Calculated properties

CBrN (R3m, no. 160) by MS-B86bl => conduction-band effective mass 1.00 m_e
tin carbide SnC (P6₃mc, no. 186) by DFT-LDA => conduction-band effective mass 0.10 m_e
C₄F₆ (R3̄m, no. 166), at 1.5 gigapascals by rVV10 (remark: doubtful) => conduction-band effective mass 4.46 m_e
ordered CrS₁.₅Se₀.₅ (P3m1, no. 156) by rev-vdW-DF2 (remark: doubtful: the gap is so narrow that the bands may be inverted) => conduction-band effective mass 1.28 m_e
SrLa2SnO6 (R3), +2% biaxial strain in the (0001) plane by HSE06 hybrid DFT => conduction-band effective mass 0.50 m_e
naphthalene (C₁₀H₈), at 1.5 gigapascals by DFT-LDA => conduction-band effective mass 2.98 m_e
Y2SnTe4 (P-1), P-1 order by r2SCAN meta-GGA => conduction-band effective mass 0.51 m_e
mercury gallium aluminum chloride Hg₂GaAlCl₄ (Cm, no. 8) by HSE06 hybrid DFT => conduction-band effective mass 0.56 m_e
proustite (Ag₃AsS₃) by r2SCAN meta-GGA (remark: doubtful) => conduction-band effective mass 0.47 m_e
KNaBeGeCl₆ (R3, no. 146), +2% equibiaxial strain in (0001), other strain components zero by DFT (PBEsol) (remark: doubtful) => conduction-band effective mass 1.33 m_e
MgSn2O3 (C2/m), -3% biaxial strain in the (001) plane by DFT-LDA => conduction-band effective mass 0.61 m_e
C20H14S2 (P21/c), at 2 GPa by SCC-DFTB+LJ (tight binding) (remark: doubtful) => conduction-band effective mass 7.20 m_e